Crystal; Symmetry; Method; Bulk modulus B_0 [GPa]
hexagonal SrAu2; P6/mmm; DFT-PBE; 52